DFT results

## Ca2Cu3, (10-10) film, about 11 Å thick, with Eu for the outermost Ca
HISS results
remark: doubtful
electronic DOS in a window of about ±0.2 eV centered on the Fermi energy: 0.442 states/eV per atom